Crystal & Symmetry & Theory & Magnetization M [μ_B/atom] \\
\hline
O$_2$RbSc & R-3m, No. 166 & DFT-HSE06 & 0.00 \\